When ordered Hf₀.₇₅Zr₀.₂₅O₂ [I-42m] is calculated with HSE06, the E_mix (ref. HfO₂ and ZrO₂, both P42/nmc) is 0.695 meV atom⁻¹.